First-principles data

| formula | space group | functional | shear elastic modulus [GPa] | modulus of elasticity in tension [GPa] | experiment |
|---|---|---|---|---|---|
| intermetallic Sc2Fe3Co | P63/mmc | r2SCAN | 74 | 184 | - |
| calcium magnesium zinc oxide CaMg3ZnO5 | R3m | r²SCAN+rVV10 | 97 | 242 | - |
| anatase-type ZrO2 | I41/amd | r2SCAN | 40 | 111 | ZrO2 (phase not stated): shear modulus 95 GPa (ceramic, 298 K, dense, CaO-stabilised), Young's modulus 210 GPa (ceramic, sintered) |
| holmium nickel silicide Ho6Ni16Si7 | Fm-3m | r2SCAN | 76 | 197 | - |
| kappa-phase Hf9Re4B | - | r2SCAN | 79 | 207 | - |
| HfV5O14 | Pca21 | r²SCAN+U | 35 | 87 | - |
| BiCu6O8 | Fm-3m | r2SCAN | 43 | 116 | - |
| ZrAsP | Pmma | r2SCAN | 47 | 125 | - |
| VSiO(PO4)2 | P-1 | r2SCAN | 24 | 56 | - |
| scandium hafnium tungsten carbide ScHfW3C5 | P3m1 | r2SCAN | 194 | 481 | - |
| zirconium nitride Zr11N12 | P-3m1 | r2SCAN | 127 | 325 | - |
| W3SeS5 | Cmc21 | r²SCAN+rVV10 | 42 | 101 | - |
| intermetallic BaAl4 | I4/mmm | PBEsol | 36 | 88 | - |
| sodium silver aluminum oxide NaAgAl2O4 | Pc | r²SCAN+rVV10 | 42 | 112 | - |
| cadmium beryllium telluride Cd3BeTe4 | P-43m | r²SCAN+rVV10 | 18 | 47 | - |
| scandium magnesium silicide Sc3Mg12Si | P21/m | r2SCAN | 23 | 58 | - |
| NbBe3 | R-3m | r²SCAN+rVV10 | 137 | 319 | - |
| radium gallium oxide RaGa4O7 | P63/m | r2SCAN | 70 | 181 | - |
| aluminum titanium vanadium oxide Al2TiV3O8 | R-3m | r2SCAN | 90 | 237 | - |
| In7As5Te3 | Cm | r²SCAN+rVV10 | 23 | 58 | - |
| intermetallic NiPt2AgAu | Cmmm | r²SCAN+rVV10 | 59 | 162 | - |
| intermetallic Ta6NiPd | Pm-3 | r2SCAN | 99 | 259 | - |
| bismuth scandium oxide BiScO4 | P-1 | r²SCAN+rVV10 | 75 | 195 | - |
| barium cobalt oxide BaCoO2 | P3121 | r²SCAN+U | 32 | 85 | - |
| W3CrNi4B4 | Pmn21 | r2SCAN | 169 | 428 | - |
| LiSrBiMoO6 | P21/m | r2SCAN | 14 | 37 | - |
| zirconium molybdenum carbide Zr2Mo3C5 | P-6m2 | LDA | 209 | 517 | - |
| Nd5NSe4 | R-3m | r2SCAN | 45 | 115 | - |
| intermetallic MgVPt6 | Fm-3m | r2SCAN | 104 | 271 | - |
| YRhAsO | P4/nmm | PBEsol | 53 | 139 | - |
| monoclinic FeAsO4 | - | r2SCAN | 40 | 104 | - |
| Fe6RhPd3 | C2/m | r2SCAN | 56 | 153 | - |